crystal	symmetry	case	functional	mean distance from N to 2 O neighbours (for the defect's N) [Å]	mean distance from Si to 2 O neighbours (for the defect's Si) [Å]	net spin moment [μB]
ordered Hf$_{0.5}$Zr$_{0.5}$O$_{2}$	Pc	Si dopant on a Hf site paired with a N dopant on an O site (SiHf–NO), orthorhombic (polar), (001) planes occupied alternately by Hf and Zr, defect charge +3, O site with CN = 3, C1 local symmetry	r2SCAN meta-GGA	1.461	1.705	0